Calculated properties

According to r2SCAN ΔSCF on HSE06 geometries, an O atom (bonded to 1 H at 1.00 Å and 2 In at 2.13 to 2.23 Å; bonded to the added H; 2.2 Å into the amorphous In3GaZn2O8 from the interface) at C on O's site with added H (charge +5; 0.7 Å into the amorphous In3GaZn2O8 from the interface) in a stack of bilayer of a-Al$_{2}$O$_{3}$ on top of a-In$_{3}$GaZn$_{2}$O$_{8}$ (remark: atoms' shifts narrowly missed their lab check; one small model of the interface; includes a wider rearrangement of the stack; an unsure alignment; atoms move off their sites) has an O 1s binding energy shift with respect to the same atom without the defect of 0.94 eV.